| Formula | Symmetry | Case | Method | Work function [eV] | experiment |
|---|---|---|---|---|---|
| Pd3CdPbS2 | R-3m | (0001) surface | r2SCAN meta-GGA | 4.40 | - |
| tetragonal Pd5GaAs(112) slab | P4/mmm | - | r2SCAN meta-GGA | 4.80 | - |
| Rh2InGa | P4/mmm | (001) surface | r2SCAN meta-GGA | 3.83 | - |
| beta-W-type Nb3In(221) slab | - | - | r2SCAN meta-GGA | 3.94 | - |
| tetragonal NdIr2Zn9(110) slab | I4_1/amd | - | r2SCAN meta-GGA | 3.82 | - |
| ε1-Cu3Ge(021) slab | Pmmn | - | DFT (PBEsol) | 4.64 | Cu3Ge (Pmmn): work function 4.47 eV (epitaxial film on sapphire, average value, Kelvin probe force microscopy) |
| TbTa2Os2 | I4/mmm | (105) surface | DFT (PBEsol) | 3.66 | - |
| hexagonal Sc3AlN2(10-10) slab | P6_3/mmc | - | r2SCAN+rVV10 | 3.14 | - |
| Hf2ZrFe9 | R-3m | (11-26) surface | r2SCAN meta-GGA | 4.04 | - |
| Fe2Ni5Ga | Fmmm | (001) surface | r2SCAN meta-GGA | 4.65 | - |
| hexagonal Tm6CoBi2(10-10) slab | P-62m | - | r2SCAN meta-GGA | 3.28 | - |
| hexagonal AlZr4N3(10-12) slab | P6_3/mmc | - | r2SCAN meta-GGA | 3.05 | - |
| tetragonal Mn2Ga5(110) slab | P4/mbm | - | r2SCAN meta-GGA | 4.41 | - |
| monoclinic Ca3Mg7Pt4(20-3) slab | C2/m | - | r2SCAN meta-GGA | 3.06 | - |
| trigonal Ba6Pt2Zn(0001) slab | P-31m | - | r2SCAN meta-GGA | 2.70 | - |
| BiIn3Se2 | I4/mmm | (110) surface | RPBE | 4.09 | - |
| monoclinic Sc6Te2Se(310) slab | C2/m | - | r2SCAN+rVV10 | 3.41 | - |
| trigonal Y3C2(0001) slab | P-3m1 | - | r2SCAN meta-GGA | 3.59 | - |
| tetragonal CaCu4Sn2(100) slab | I4/mcm | - | r2SCAN meta-GGA | 3.35 | - |
| orthorhombic AgSn3Se4(010) slab | Cmmm | - | RPBE | 4.49 | - |
| tetragonal CaNi4Sn2(110) slab | I4/mcm | NM calculation | r2SCAN meta-GGA | 2.85 | - |
| TiAl3-type TaGa3(101) slab | - | - | r2SCAN meta-GGA | 4.35 | - |
| HfZr4N | C2/c | (100) surface | r2SCAN meta-GGA | 3.66 | - |
| tetragonal Nb5GaSn2(111) slab | I4/mcm | - | r2SCAN meta-GGA | 4.11 | - |